clean Si(100)-p(2×2) (buckled dimers) + 10.2 Cl/nm², one impact of a neutral 35 eV Ar atom, polar angle 0°, aim offset 0.1 Å from the middle of the largest open gap between the top atoms, incoming line 0.29 Å from Cl (1.1 Å below top) and 0.60 Å from Si (3.0 Å below top), 0 K substrate | PBEsol on r2SCAN geometries (remark: not checked against measurements; one trajectory, not a mean) | residual energy change ΔE (relaxed slab and departed species at rest minus unperturbed slab and free projectile): 4.82 eV
clean α-Al2O3(1-102), C atom (bonded to 2 O and C, and to O of the surface) of intact adsorbed acetic acid, adsorbed at an areal density of 0.82/nm² | r2SCAN+rVV10 (remark: at best metastable, as a reacted form is lower) | shortest C–O bond length: 1.29 Å | maximum bond distance r_max(C–O): 1.55 Å | bond distance R(C–C): 1.50 Å | distance from adsorbate C to the bonded surface O atom: 1.51 Å | height above the topmost non-hydrogen atom of the adsorbate-free surface: 1.4 Å
chlorine-terminated Si0.5Ge0.5 (100) in the 2×1 reconstruction with singly capped dimer atoms, recoil ejection of GeCl from the surface, 7.903 eV center-of-mass recoil of GeCl along the outward normal, with its Ge atom 2.09 Å below the highest atom and 3 Ge-Si bonds to the substrate, cell area 1.22 nm², T = 0 K, one trajectory | r2SCAN molecular dynamics | magnetisation integrated within the GeCl group's atomic spheres at t = 163.48 fs: 0.00 Bohr magnetons | magnetisation integrated within the GeCl group's atomic spheres at t = 211.18 fs: 0.22 Bohr magnetons
HN(CH3)2* on Al-terminated NiAl(100) | optB88-vdW//rev-vdW-DF2 (remark: the same calculation in rev-vdW-DF2 missed its lab check) | binding energy to the surface (negative if bound): -1.45 eV | formation energy w.r.t. CH4(g) + NH3(g) + H2(g): 0.43 eV
substoichiometric polar Pca2_1 Hf0.5Zr0.5O2 with uncompensated oxygen vacancies occupying 1.56% of the O sublattice, (001) film with εxx = εyy = 0% in the film plane, one Hf16Zr16O63 SQS supercell, homogeneous reversal via space group Pbcm, O atoms traversing the cation planes | r2SCAN (remark: the same calculation in r2SCAN+rVV10 missed its lab check; real films switch at far lower fields) | intrinsic coercive field for forward switching, from the steepest slope of the energy path: 16.2 MV/cm | intrinsic coercive field from the maximum slope of the switching path, backward: 16.3 MV/cm
F-doped 2H-WS2 (P63/mmc, 6.25% of S sites substituted, 2.3×10²¹ cm⁻³), bulk, supercell with neutral dopants, fixed undoped r2SCAN+rVV10 lattice, Wyckoff site symmetry m, spin-orbit coupling omitted | LAK on r2SCAN+rVV10 geometries (remark: not checked against measurements; another form is close in energy, and other methods may prefer it) | calculated VBM-referenced mean energy of the in-gap impurity band (IB) for majority spin: 0.07 eV | calculated E_min − E_VBM for the majority-spin impurity band in the gap: -0.11 eV | calculated energy from the top of the valence band to the top of the majority-spin impurity band within the bandgap: 0.19 eV | electron occupancy of the in-gap impurity band in the majority-spin channel: 100 % | F character of the majority-spin in-gap impurity band: 7 % | contribution from the neighbours of F to the impurity band in the band gap (majority spin): 73 %
cubic MgO [Fm-3m], oxygen recoil atom, individual trajectory, 184-atom cell, T = 0 K, struck atom bound to 6 Mg atoms and given 42.8 eV of kinetic energy, directed about 3° from [211] and 33° from the direction of a bonding partner, Mg atom 1.8 Å forward along the recoil axis at a lateral offset of 1.1 Å | r2SCAN (remark: not checked against measurements) | highest potential energy of any trajectory frame, referenced to the ideal crystal: 33.30 eV
the gas-phase oxidative addition Co(CO)3 + CH3OH → CoH(CH3O)(CO)3 | CCSD(T)//ωB97X-D3(BJ) (remark: the same calculation in ωB97M-V missed its lab check on transition metals' reaction enthalpies; a large T1 diagnostic; the path may end in a higher isomer of the product) | reaction enthalpy ΔHr (298 K): 6.9 kJ mol⁻¹
LaF3(0001) surface, ligand transfer F* + BF2Cl → Cl* + BF3, which hands Cl to a top La atom (originally bonded to 9 F), 1.33 nm^2 surface supercell | rev-vdW-DF2//r2SCAN+rVV10 (remark: r2SCAN+rVV10 missed its lab check on barriers; a higher saddle may lie on the way; a lower path may exist) | barrier height measured from the adsorbed state: 0.29 eV | ETS − E_separated reactants: -0.82 eV | reverse barrier from the adsorbed products: 0.21 eV
Bi_Mo in free-standing monolayer 2H-MoTe2 | r2SCAN+rVV10 (remark: a lower bound, as the guest's own compounds aren't counted; not checked against measurements) | formation enthalpy of the neutral defect in the Mo-rich limit, with the Bi chemical potential set by solid Bi: 3.68 eV | formation enthalpy of the neutral defect in the Te-rich limit, with the Bi chemical potential set by solid Bi: 3.02 eV
anatase cell of 16 TiO2 units with 1 Y and 1 P occupying Ti positions, stress-free Pm cell, most stable ordering found, in the frame of the ideal anatase cell with a ≤ b | PBEsol on r2SCAN+rVV10 geometries (remark: not checked against measurements) | average BEC of P along a: 3.72 e | mean Born charge of phosphorus in the b direction: 4.76 e | site-averaged BEC of P along c: 4.60 e | average BEC of O along a: -3.19 e | mean Born charge of oxygen in the b direction: -2.85 e | site-averaged BEC of O along c: -2.59 e
cubic BN (F-43m) with Mg on 3.12% of the B sites (2.7×10²¹ cm⁻³), periodic array of neutral dopants, at the undoped r2SCAN lattice, no spin-orbit coupling | TASK on r2SCAN geometries (remark: not checked against measurements) | calculated energy gap of the pure host crystal: 5.444 eV